First-principles data

amorphous Si3N4 with 4.3 NH2 and 4.3 NH per nm², reaction [C5H7O2]* + MoO2Br2 → Br* + [C5H7O2]MoO2Br at a full inhibitor layer of acetylacetone (enol) (bound by Hacac + NH2* → C5H7O2* + NH3; 3.4 per nm²), less one molecule per cell,, 1.16 nm² cell, gas at 10 Pa by transition-state theory on rev-vdW-DF2//r2SCAN+rVV10 (remark: not checked against measurements; its edge-sharing tetrahedra may be unusually reactive; one patch of a glass that a learned potential made; the slab has a lower form; with estimated vibrations) => log10 of the rate constant of the reaction from the adsorbed state in s⁻¹ (400 °C) -6.9
a-SiO2 (4.1 OH/nm²), reaction O-[C4H12NSi]* + Ru(EtCp)2 → O-Ru(EtCp)* + [C4H12NSi]EtCp (Ru(EtCp)2 = bis(ethylcyclopentadienyl)ruthenium) at a full inhibitor layer of bis(dimethylamino)dimethylsilane (bound by SiMe2(NMe2)2 + H* → SiC4H12N* + C2H7N; 2.1 per nm²), less one molecule per cell,, 1.45 nm² surface unit cell, gas-phase pressure of 10 Pa by transition-state theory on rev-vdW-DF2//r2SCAN+rVV10 (remark: not checked against measurements; a higher saddle may lie on the way; an unconfirmed saddle; one patch of a glass that a learned potential made; the reference layer relaxed to a lower form; the slab has a lower form; with estimated vibrations) => log10 of the rate constant of the reaction from the adsorbed state in s⁻¹ (250 °C) -26.7
amorphous Al2O3 with 7.2 OH per nm², reaction O-[C3H9Si]* + GaCl3 → O-GaCl2* + [C3H9Si]Cl at a full inhibitor layer of (dimethylamino)trimethylsilane (bound by SiMe3(NMe2) + H* → SiC3H9* + C2H7N; 2.7 per nm²), 1.11 nm² cell, gas at 10 Pa by transition-state theory on HSE06-D3(BJ)//r2SCAN+rVV10 (remark: not checked against measurements; one patch of a glass that a learned potential made; the slab has a lower form; with estimated vibrations) => log10 of the rate constant of the reaction from the adsorbed state in s⁻¹ (250 °C) -2.8